Task: estimate the r2SCAN+rVV10 result for the silver gold telluride AgAuTe2 (space group #12).
Answer: reflectivity at 450 nm 38 %, reflectivity at 550 nm 59 %, reflectivity at 633 nm 65 % and reflectivity at 650 nm 67 %

Q: What does DFT (r2SCAN) give for recoil-free γ-ray resonance absorption by iridium-193 in NbIrCuIn intermetallic (space group #216)?
A: The Ir isomer shift relative to Ir metal is 0.69 mm/s and the Ir quadrupole splitting is 0.00 mm/s.

Task: estimate the DFT (r2SCAN) result for the cesium actinium titanium oxide Cs2Ac2Ti3O10 (space group #139).
Answer: Ti–O nearest-neighbor distance 1.73 Å, Ac–O nearest-neighbor distance 2.62 Å and Cs–O nearest-neighbor distance 2.88 Å

Task: estimate the DFT (r2SCAN) result for Ba2Au4Ga3Al (space group P-4m2).
Answer: g(E_F) 0.52 per eV per atom

Task: estimate the DFT (r2SCAN) result for YRhInAl4 intermetallic (space group #123).
Answer: absorption cross section per unit volume of a small sphere in water from 400 to 700 nm 14 μm²/μm³ and absorption cross section per unit volume of a small sphere in water from 700 to 1350 nm 6.5 μm²/μm³

Task: estimate the r2SCAN+rVV10 result for Ba4SbAsO (space group #63).
Answer: atomic volume 34.3 Å³/atom

Q: What does DFT (r2SCAN) give for the lanthanum aluminum hydride LaAl3H12 (space group #166)?
A: The mean atoms-in-molecules (AIM) basin volume for La is 19.5 Å³, the mean atoms-in-molecules (AIM) basin volume for Al is 4.9 Å³ and the mean atoms-in-molecules (AIM) basin volume for H is 11.9 Å³.

Task: estimate the DFT (r2SCAN) result for YNi intermetallic (space group #63).
Answer: resistivity–mean free path product along the worst axis 20.8 ×10⁻¹⁶ Ω m²

Task: estimate the DFT (r2SCAN) result for Ba2Pd3PtSn4 intermetallic (space group #115).
Answer: free-carrier plasma frequency 4.34 eV, rms electron group velocity at E_F 5.92 ×10⁵ m/s, λ × ρ_0 15.8 ×10⁻¹⁶ Ω m², lowest Drude plasma frequency 2.71 eV, plasma frequency along the direction where it is highest 4.96 eV and product of bulk resistivity and mean free path (ρ_0λ) along the optimal axis 12.0 ×10⁻¹⁶ Ω m²

Q: What does r2SCAN+rVV10 give for Nb2PtSe4S2 (space group #12)?
A: The L* (CIELAB colour) is 66, the CIELAB a* is 1, the CIELAB b* (+ yellow, − blue) is -2 and the C* (CIELAB color) is 2.

Q: What does DFT (r2SCAN) give for recoil-free γ-ray resonance absorption by ruthenium-99 in La2MgRu2 intermetallic (space group #15)?
A: The Ru isomer shift relative to Ru metal is -0.13 mm/s, the electric quadrupole interaction parameter eQV_zz for ruthenium is -0.95 mm/s, the principal component of the electric field gradient at the ruthenium site is -12.3 ×10²¹ V/m² and the Ru quadrupolar asymmetry parameter η_Q is 0.80.

Q: What does r2SCAN+rVV10 give for Sr8P5Se (space group #82)?
A: The principal component of the electric field gradient at the selenium site is 3.88 ×10²¹ V/m² and the Se quadrupolar asymmetry parameter η_Q is 0.00.